K2In2SiGe3O12 [P1] by r2SCAN -> ρ_calc 4.715 g/cm³, average distance from each atom to its closest neighbor 1.842 angstrom, a-axis length 5.574 angstrom, lattice constant b 6.956 angstrom, lattice parameter c 7.023 angstrom, mean separation ⟨d⟩ between germanium and its 4 closest neighbors 1.757 angstrom
AcCuSeO6 [P312] by HSE06 (remark: doubtful: two programs disagree under PBEsol) -> largest single-site spin moment (m_max) 1.086 μ_B